We ran DFT-HSE06 on AgS2Sb (space group P2/c) and found that its computed band gap Eg is 1.3 eV. As measured, AgS2Sb (phase not stated) has a band gap of 1.73 eV.

We ran HISS on Rh6Zn5B (space group Immm) and found that its computed band gap Eg is 0.0 eV.

When PbO2 (space group C2/m) is calculated with DFT-HSE06, the computed band gap Eg is 0.7 eV. In experiments on PbO2 (β, P42/mnm), the optical gap is 1.7 eV.

We ran vdW-DF on Co3Fe5NiPd (110) (space group P4mm) (3.8-Å-thick slab) and found that its computed band gap Eg is 0.0 eV.

When Al3AsInP3 (space group Cm) is calculated with DFT-HSE06, the computed band gap Eg is 2.2 eV.

We ran PBEsol+DMFT on the (001) surface of Zr2VTe4 (space group C2/m) (12.1 Å film) and found that its computed band gap Eg is 0.0 eV.

When the (100) surface of TiPd5Cu2 (space group I4/mmm) (9.8 Å film) is calculated with DFT-HSE06, the computed band gap Eg is 0.0 eV.

We ran WC on PPtY (11-20) (space group P-6m2) (6.1-Å-thick slab) and found that its computed band gap Eg is 0.0 eV.